Calculated properties

According to SCAN, monoclinic CdHgZn4Se2Te4 (#3) (remark: doubtful: it includes the strain energy of another functional's geometry) has an alloy formation enthalpy from the P2 parent compounds CdZn2SeTe2 and HgZn2SeTe2 of 0.080 meV/atom.